AlRh3Ni3Ru (space group No. 160), using the RuNi3Cu3Al cell parameters / PBEsol / electronic DOS in a window of about ±0.2 eV centered on the Fermi energy: 1.195 states/eV per atom